Simulation summary

crystal; symmetry; theory; m_e* [m0]
CaS2; I4/mcm; rMS-RPBEl; 0.56
AuAgICl; Cm; LDA; 0.42
Ga2Te5; C2/m; HSE06+D3(BJ); 0.33
ordered Mg0.25Cd0.25Zn0.5Se; I-42m; r2SCAN+D3(BJ); 0.15
InTlMgCl4; Cm; TASK; 0.84
ordered Cd2Sn0.5Si0.5O4; P2/m; GGA-PBEsol; 0.16
ordered Ba0.25Sr0.5Ca0.25O; P4/mmm; HLE17; 0.65
CdNa2SiSe4; I-42m; r²SCAN; 0.23
RbKGaF5; Pmmm; TM; 0.58
ordered Ba0.5Sr0.25Ca0.25O2; Immm; WC; 0.64
NaBO2; I-42d; rSCAN; 0.55
BiNaSeTe; R3m; r²SCAN; 0.18